The reaction O-H* + (O)2Sn(NMe2)2* → (O)3Sn(NMe2)* + HNMe2 (later ligand exchange; following O-H* + Sn(NMe2)4 → O-Sn(NMe2)3* + HNMe2 and then O-H* + O-Sn(NMe2)3* → (O)2Sn(NMe2)2* + HNMe2; the grafted Sn is bonded to two O of the surface) on a-SiO2 surface, OH coverage 4.1 nm⁻² (1.45 nm² surface cell) was studied in r2SCAN+rVV10 (remark: one patch of a glass that a learned potential made), where its TS distance between the H and N atoms that become bonded equals 1.43 Å, its TS distance between the Sn and O atoms that become bonded equals 2.85 Å, its transition-state interatomic distance of the O–H bond broken in the reaction equals 1.08 Å, its transition-state interatomic distance of the Sn–N bond broken in the reaction equals 2.10 Å and its lower bound on ν‡ (imaginary mode, absolute value) equals 67 cm^-1.
Within scalar-relativistic r2SCAN, an isolated S⁰–Xe⁰ atom pair (lowest-energy electronic state found) is found to have an energy of the highest occupied orbital at an internuclear distance of 2 Å of -5.48 eV, an energy of the highest occupied orbital at an internuclear distance of 2.2 Å of -5.56 eV, an energy of the highest occupied orbital at an internuclear distance of 2.4 Å of -5.63 eV, an energy of the highest occupied orbital at an internuclear distance of 2.6 Å of -5.82 eV, an energy of the highest occupied orbital at an internuclear distance of 2.8 Å of -5.92 eV and an energy of the highest occupied orbital at an internuclear distance of 3 Å of -6.04 eV.
Within transition-state theory on optB88-vdW//r2SCAN+rVV10, the reaction [O]* + MoCl5 → Cl* + [O]MoCl4 at a full inhibitor layer of butanoic acid (bound by nPrCOOH → C4H7O* + O* + ½ H2; 3.9 per nm²) on Mo(110) (clean surface) (1.54 nm² supercell, gas pressure 10 Pa) (remark: not checked against measurements; with estimated vibrations) is found to have a log10 of the rate constant of the reverse reaction in s⁻¹ at 400 °C of 4.9, an activation energy from the local Arrhenius slope for gaseous product desorption at 400 °C of 1.38 eV, a log10[k_des(product) (s⁻¹)] at 400 °C of 7.4 and a log10 of the reaction probability per surface collision at 400 °C of -3.1.
the surface dissociation step AlH(CH3)F* + * → AlH(CH3)* + F* on Al/Rh-terminated RhAl(110) was studied in optB88-vdW//rev-vdW-DF2 (remark: the same calculation in rev-vdW-DF2 missed its lab check; the saddle has no imaginary mode on a rigid slab), where its forward activation barrier from the adsorbed reactant equals 1.01 eV and its saddle-point energy with respect to the gaseous reactant equals -1.65 eV.
An O atom (bonded to 4 In; 3.75 Å from the defect) at interstitial H (charge +1; as a hydroxyl; nearest metals In at 2.7 Å, In at 2.8 Å, In at 2.9 Å, In at 3.0 Å and In at 3.1 Å) in amorphous multicomponent oxide with In, Ga and Zn cations in a mole ratio of 4:1:1 was studied in DFT-r2SCAN (remark: such values missed their lab check; a learned potential made the glass; includes a lasting rearrangement of the glass), where its nuclear quadrupole coupling constant C_Q of ¹⁷O equals -2.13 MHz and its η (EFG) equals 0.69.
Within r2SCAN+rVV10, one NH3 molecule in organosilicate glass (SiCOH) with one methyl group to three Si (modelled as Si30C10O55H30) (at one cell's lowest site, centred 2.28 Å from the nearest atom of the undisturbed glass, closest contact N to Si 2.06 Å, at rest) (remark: the glass is a bond-switching model) is found to have a 7th highest harmonic vibrational wavenumber of the guest in the rigid glass of 730 cm^-1, a 8th highest harmonic vibrational wavenumber of the guest in the rigid glass of 700 cm^-1, a 9th highest harmonic vibrational wavenumber of the guest in the rigid glass of 340 cm^-1, a 10th highest harmonic vibrational wavenumber of the guest in the rigid glass of 240 cm^-1, a 11th highest harmonic vibrational wavenumber of the guest in the rigid glass of 210 cm^-1 and a 12th highest harmonic vibrational wavenumber of the guest in the rigid glass of 180 cm^-1.
Within B3LYP-D4/C-PCM with no outer waters, the [Ga(NO3)(H2O)5]²⁺ complex in water (octahedral, singlet, ligand bound by 1 O; ligand, in any protonation state: nitrate) is found to have a length of the O–H bond to the most positive H atom of 0.974 Å, a zero-point energy correction of 376.4 kJ mol⁻¹ and a number of atoms coordinated to Ga of 6.
one Y atom on free-standing monolayer h-BN with a four-atom hole (one N and its three neighbours) whose 6 rim atoms each carry one H (where it lands) was studied in r2SCAN+rVV10, where its Bader effective charge of Y, positive for electron loss equals 0.32 e, its site-projected moment of Y (Hirshfeld scheme) equals 0.77 Bohr magnetons, its net spin moment equals 1 Bohr magnetons, its r_min(Y–B) equals 2.62 Å and its r_min(Y–N) equals 2.62 Å.
Within transition-state theory on rev-vdW-DF2//r2SCAN+rVV10, the reaction Ru(EtCp)* + H2 → RuH* + EtCpH on amorphous TiO2 with 4.1 OH per nm², carrying the product of O-H* + Ru(EtCp)2 → O-Ru(EtCp)* + EtCpH (1.46 nm² cell, gas at 10 Pa) (remark: not checked against measurements; a lower path may exist; includes a rearrangement of the surface; one patch of a glass that a learned potential made; other bonds change too; the adsorbed molecule has a nearly broken bond; the saddle may be that of another motion; with estimated vibrations) is found to have a log10(net TOF / s⁻¹) at 150 °C, without competing reactions of -41.3, a log10(net TOF / s⁻¹) at 250 °C, without competing reactions of -32.9, a log10(net TOF / s⁻¹) at 350 °C, without competing reactions of -27.2 and a log10(net TOF / s⁻¹) at 450 °C, without competing reactions of -23.1.
CaAuBi in P63mc, no. 186 (after r2SCAN structural relaxation) was studied in r2SCAN with spin–orbit coupling + Boltzmann transport with a constant mean free path (remark: the same calculation in r2SCAN missed its lab check; without dispersion, so weakly bound layers or chains may lie too far apart; its Fermi surface is small, so slight doping could change this greatly; the mean Hall coefficient's sign depends on the scattering that is assumed; so anisotropic that a polycrystal's value can lie far from the mean), where its apparent carrier concentration from the magnitude of the mean Hall coefficient at 295 K equals 0.100 ×10²² cm⁻³ and its ratio of Hall mobility to mean free path (in nm) at 295 K equals 3.67 cm²/Vs.
the fcc Ir(111) / 3.5 B atoms per nm² / fcc Ir(111) junction (listed from the bottom up, close-packed rows parallel, the two leads aligned) was studied in DFT-r2SCAN (remark: an idealized interface), where its Bader charge of interlayer B, averaged over atoms equals 0.30 e and its minimum B-Ir internuclear distance equals 2.17 Å.
Within optB88-vdW//rev-vdW-DF2, the reaction Al(CH3CH(CH3)O)(N(CH3)2)* → Al(CH3CH(CH3)O)* + N(CH3)2* on Al-terminated Al3Ti(110) (remark: the same calculation in rev-vdW-DF2 missed its lab check) is found to have a forward activation barrier from the adsorbed reactant of 1.11 eV.
polar orthorhombic (Pca2_1) Hf0.5Zr0.5O2, Al on 6.25% of cation sites, Ce on 3.12% of cation sites, compensating O vacancies on 1.56% of O sites (zero stress, single Zr15Hf14Al2CeO63 SQS, homogeneous polarization switching via Pbcm, O ions crossing the cation planes) was studied in r2SCAN+rVV10 (remark: this method missed its lab check; real films switch at far lower fields), where its intrinsic switching field from the maximum slope of the energy path, forward equals 14.3 MV/cm and its intrinsic coercive field from max. dE/dP along the path, backward switching equals 15.2 MV/cm.
Within PBEsol on r2SCAN geometries, interstitial Sn in amorphous Al2O3 (Fermi level at the middle of the band gap) (remark: not checked against measurements; a learned potential made the glass; this method may prefer other sites) is found to have a stable charge state q of 2 e.
Within DFT-PBEsol, a Mo substitutional on Ni in MnP-type nickel monosilicide in Pnma, no. 62 (remark: not checked against measurements) is found to have a change in defect formation energy at -1.5% volumetric strain under hydrostatic deformation of 151 meV, a change in defect formation energy at +1.5% volumetric strain under hydrostatic deformation of -145 meV, a formation energy relative to the unstrained crystal at -2% biaxial strain in the (001) plane of 66 meV, a formation energy relative to the unstrained crystal at +2% biaxial strain in the (001) plane of -135 meV, a ΔEf at -1% strain under uniaxial stress along [100] of 71 meV and a ΔEf at +1% strain under uniaxial stress along [100] of -73 meV.
Within LAK on r2SCAN geometries, InGaZnO4 (R3m) containing 1.4×10²¹ cm⁻³ of Ti_In defects (11.1% of In sites) (gallium and zinc occupying different crystal layers, neutral dopant superlattice, r2SCAN cell parameters of the undoped host, SOC excluded) (remark: not checked against measurements; its carriers are neither clearly free nor bound) is found to have a mean energy of the lowest majority-spin Ti d level in the conduction band (above the valence band edge) of 2.78 eV, a bottom of the lowest majority-spin Ti d level in the conduction band (above the valence band edge) of 2.65 eV, a top of the lowest majority-spin Ti d level in the conduction band (above the valence band edge) of 2.93 eV, an occupied fraction of the lowest Ti d-derived majority-spin level inside the conduction band of 75 % and a share on Ti of the lowest majority-spin Ti d level in the conduction band of 78 %.
XeF2 on bare tetragonal rutile SnO2(110) (coverage 0.78 per nm², reacted: split into XeF (on O) and F (on Sn), 1 Xe-F bond opened) was studied in RPBE-D3//r2SCAN+rVV10 (remark: not checked against measurements; depends on the slab's thickness; other products may be lower), where its reactive adsorption energy relative to the gas-phase molecule (negative = exothermic) equals -1.70 eV.
Within transition-state theory on optB88-vdW//r2SCAN+rVV10, the reaction HfCp(NMe2)3 → Hf(C5H5)(NMe2)2* + NMe2* (HfCp(NMe2)3 = (cyclopentadienyl)tris(dimethylamido)hafnium) at a full inhibitor layer of 1-hexyne (bound by BuCCH → C6H9* + ½ H2; 6.3 per nm²), less one molecule per cell, on Ru(0001) (clean surface) (1.57 nm² supercell, gas pressure 10 Pa) (remark: not checked against measurements; a structure isn't fully relaxed; a surface atom is drawn up, over an unknown barrier; from a constrained structure, not a true saddle; the final products' energy is unknown; with estimated vibrations) is found to have a log10(net TOF / s⁻¹) at 150 °C, without competing reactions of -78.0, a log10(net TOF / s⁻¹) at 250 °C, without competing reactions of -64.5 and a log10(net TOF / s⁻¹) at 350 °C, without competing reactions of -55.2.
An O atom (bonded to 2 Ga and 2 Zn; 3.71 Å from the defect) at an O vacancy (charge +2; the missing O was bonded to 4 Zn; nearest metals Zn at 2.2 Å, Zn at 2.6 Å, Zn at 3.0 Å, Ga at 3.1 Å and Zn at 3.2 Å) in amorphous oxide of Ga and Zn in the atomic ratio 1:2 was studied in DFT-r2SCAN (remark: not checked against measurements; a learned potential made the glass; without the cell's charged background, about 0.2 eV higher per unit of positive charge; with the core hole its sign may differ), where its ΔEB(O 1s, initial state) with respect to the pristine-film O average equals 0.45 eV and its defect-induced initial-state shift in the O 1s binding energy of the same atom equals -0.05 eV.
A F substitutional on O in cubic scandium oxide (most favourable atomic arrangement for each defect charge) was studied in DFT-HSE06 (remark: not checked against measurements), where its change in charged-state formation energy at EF = VBM, q = -1, hydrostatic ΔV/V = -1.5% equals 122 meV, its change in charged-state formation energy at EF = VBM, q = -1, hydrostatic ΔV/V = +1.5% equals -125 meV, its ΔEf at -2% biaxial strain in the (001) plane, lowest-energy defect orientation, q = -1, EF = E_VBM equals 97 meV, its ΔEf at +2% biaxial strain in the (001) plane, lowest-energy defect orientation, q = -1, EF = E_VBM equals -300 meV, its change in defect formation energy at -1% strain under uniaxial stress along [110] for charge state -1, most favorable orientation, Fermi level at the VBM equals -4 meV and its change in defect formation energy at +1% strain under uniaxial stress along [110] for charge state -1, most favorable orientation, Fermi level at the VBM equals -74 meV.
CaGa in Cmcm, no. 63 (geometry optimized at the r²SCAN level, axis convention a < c < b) was studied in r2SCAN with spin–orbit coupling (remark: the lattice has imaginary phonons at 295 K in one or more functionals), where its Sharvin conductance per unit area through the (001) plane equals 0.286 ×10¹⁵ S/m², its Sharvin conductance per unit area through the (100) plane equals 0.610 ×10¹⁵ S/m², its Sharvin conductance per unit area through the (010) plane equals 0.198 ×10¹⁵ S/m², its Sharvin conductance per unit area through the (110) plane equals 0.586 ×10¹⁵ S/m², its Sharvin conductance per unit area through the (101) plane equals 0.486 ×10¹⁵ S/m² and its Sharvin conductance per unit area through the (011) plane equals 0.296 ×10¹⁵ S/m².
Within transition-state theory on PBE0-D3(BJ), the gas-phase reaction SiMe3(OMe) → SiHMe3 + HCHO (remark: not checked against measurements) is found to have a decadic logarithm of k∞ in s⁻¹ at a temperature of 200 °C of -20.8, a decadic logarithm of k∞ in s⁻¹ at a temperature of 300 °C of -15.0 and a decadic logarithm of k∞ in s⁻¹ at a temperature of 400 °C of -10.8.
H_i near the SiO2/4H-SiC interface, polar (0001) and (000-1) faces (1.6 Å into the amorphous SiO2 from interface 1, the Si face, (0001), of 4H-SiC against SiO2, bonded to 1 O at charge +1, bonded to 1 Si at charge -1, Fermi level at the VBM of 4H-SiC, against H2 molecules) was studied in HISS (remark: one site in one model; its depth differs with its charge; not checked against measurements), where its formation energy, charge state -1 equals 4.54 eV.
the gas-phase dissociative electron attachment e⁻ + WH2F2 → WH2F + F⁻ was studied in B2GP-PLYP-D3(BJ)//ωB97X-D3(BJ) (remark: not checked against measurements; a ground state's spin is unsure), where its thermodynamic threshold energy at 0 K equals 2.48 eV.
the gas-phase oxidative addition Ir(C2H4)Cp + SiH2Cl2 → IrH(SiHCl2)(C2H4)Cp was studied in PW6B95-D3(BJ)//ωB97X-D3(BJ) (remark: the same calculation in ωB97M-V missed its lab check on transition metals' reaction enthalpies), where its ΔrH(298 K) equals -260.4 kJ mol⁻¹.
Within scalar-relativistic r2SCAN, an isolated C⁰–Nb⁰ atom pair (ΔE = E_pair − ΣE_atom, lowest electronic state identified) (remark: not checked against measurements) is found to have an interaction energy at a separation of 0.9 Å of 59.68 eV, an interaction energy at a separation of 1 Å of 32.89 eV, an interaction energy at a separation of 1.1 Å of 16.51 eV, an interaction energy at a separation of 1.2 Å of 6.831 eV, an interaction energy at a separation of 1.3 Å of 1.115 eV and an interaction energy at a separation of 1.4 Å of -2.200 eV.
Pyridine adsorbed on amorphous Al2O3 with 7.2 OH per nm² (1.11 nm² cell) was studied in transition-state theory on ωB97M-V//r2SCAN+rVV10 (remark: not checked against measurements; includes a surface proton's move; one patch of a glass that a learned potential made; the slab has a lower form), where its Arrhenius activation energy of molecular desorption at 250 °C equals 1.35 eV, its log10 k_des (k_des in s⁻¹) for desorption of the intact molecule at 150 °C equals 1.0, its log10 k_des (k_des in s⁻¹) for desorption of the intact molecule at 250 °C equals 4.1, its log10 k_des (k_des in s⁻¹) for desorption of the intact molecule at 350 °C equals 6.2 and its log10 k_des (k_des in s⁻¹) for desorption of the intact molecule at 450 °C equals 7.6.
The reaction Mg-O + H2O → Mg-OH + H-O of one molecule with one Mg-O bond in amorphous CaMgSi2O6 (at one 1.91 Å bond picked as typical, with the attacked Mg bonded to 4 O, and the leaving O to 1 Si, 1 Mg and 1 Ca at angles of 98° and 142° to the bond) was studied in transition-state theory on r2SCAN+rVV10 (remark: not checked against measurements; a learned potential made the glass; other bonds change too; may be several orders of magnitude too high; the search is unsure in glasses with a metal; includes the molecule's move from another atom, where it may react more easily; the attacked bond doesn't fully break; no tunnelling or back reaction), where its log10 of the rate constant in s⁻¹ from the pre-reaction complex at 25 °C equals -5.5.
Within rev-vdW-DF2//r2SCAN+rVV10, H2O adsorbed on a full inhibitor layer of bis(dimethylamino)dimethylsilane (bound by SiMe2(NMe2)2 + H* → SiC4H12N* + C2H7N; 1.7 per nm²) on amorphous HfO2 with 6.7×10¹⁴ OH/cm² (1.19 nm² supercell) (remark: r2SCAN+rVV10 missed its lab check on layers' densities and losses; one patch of a glass that a learned potential made) is found to have a non-dissociative adsorption energy (negative if bound) of -0.57 eV.
Within transition-state theory on optB88-vdW//r2SCAN+rVV10, HfCl4 adsorbed on a full inhibitor layer of aniline (bound by aniline → C6H6N* + ½ H2; 2.0 per nm²), less one molecule per cell, on Co(0001) (clean surface) (1.47 nm² supercell) (remark: not checked against measurements; with estimated vibrations) is found to have an Arrhenius activation energy of molecular desorption at 250 °C of 2.28 eV, a log10 k_des (k_des in s⁻¹) for desorption of the intact molecule at 150 °C of -9.6, a log10 k_des (k_des in s⁻¹) for desorption of the intact molecule at 250 °C of -4.4 and a log10 k_des (k_des in s⁻¹) for desorption of the intact molecule at 350 °C of -0.9.
Within CCSD(T)//PBE0-D3(BJ), the gas-phase reaction SiH3(NsBu2) → SiH3 + NsBu2 (remark: not checked against measurements) is found to have an enthalpy of bond dissociation at 298 K of 361.4 kJ mol⁻¹.
Within PBEsol + defect scattering theory, a P substitutional on Ni in nickel disilicide in Fm-3m, no. 225 (remark: not checked against measurements; the real crystal may never be dilute in its defects) is found to have a residual resistivity per atomic percent in the dilute limit of 26.4 μΩ cm per at.%.